DFT results

With PBEsol, we obtain for LaAuSbBi (No. 25) (-3% uniaxial strain along [001]) a volume of 25.9 Å³/atom. With r2SCAN, we obtain for Ag2CaGe (Fm-3m) a density of states within about 0.2 eV of the Fermi level of 0.190 states/eV per atom, a mean Fermi velocity of 8.814 10⁵ m/s, an elastic constant C11 of 64.52 GPa, an elastic constant C12 of 66.38 GPa and an elastic constant C44 of 18.98 GPa. Calculations on simple cubic barium bismuth oxide (at 6 GPa) with HSE12 yield a calculated band gap of 0.00 eV. With HSE06, we obtain for Lu6TeO12 (No. 148) (on the lattice of Bi6TeO12) a calculated smallest direct gap of 4.081 eV. Calculations on Al3PtFe2 (No. 123) (-2% uniaxial strain along [100]) with r2SCAN yield a density of states within about 0.2 eV of the Fermi level of 0.517 states/eV per atom, a spin polarisation near the Fermi level of -50.98 %, a largest spin moment on one atom of 0.330 μB, an energy relative to the unstrained cell of 0.209 meV/atom and a uniaxial stress, positive in tension of -2.342 GPa. With HSE06, we obtain for CrZr4C2N3 (No. 107) (remark: not the ground state) a calculated band gap of 0.00 eV. With PBEsol, we obtain for Cs2BaCdAs2 (C2) an energy of formation of -0.58 eV/atom. Calculations on Al4Au2PtPdCa2 (No. 38) with r2SCAN yield a density of states within about 0.2 eV of the Fermi level of 0.472 states/eV per atom. Calculations on CdZn2CuLa3Si2 (No. 38) with r2SCAN yield a density of states within about 0.2 eV of the Fermi level of 0.335 states/eV per atom. Calculations on diindium trioxide (In2O3) (No. 36) (-3% biaxial strain in the (001) plane) with HSE06 yield a lattice constant a of 10.84 Å, a lattice constant b of 6.058 Å, a lattice constant c of 5.707 Å, a density of 4.923 g/cm³, a mean distance to the nearest neighbour of 1.995 Å and a shortest distance from O to its first shell of neighbours of 1.966 Å. Experimentally, unstrained In2O3 (bcc, Ia-3) has a density of 7.18 g/cm³. With PBEsol, we obtain for PdIrCo2 (No. 11) a net moment of 1.01 μB/atom. Calculations on Y3Ga4N7 (No. 160) with HSE06 yield a mean electron mass of 0.35 m_e. Calculations on Fe3Pt2Co3 (No. 166) with HSE06 yield an energy of formation of -0.36 eV/atom. With PBEsol0, we obtain for Sn2SrBaCl12 (No. 166) a calculated smallest direct gap of 4.387 eV. With MACE-MPA-0 (machine-learned potential), we obtain for Hf6Bi2P (P-62m) a volume of 21.2 Å³/atom. Calculations on PbBeMgSiAs4 (No. 5) with r2SCAN yield a hole mass (harmonic mean over directions) of 0.377 m_e.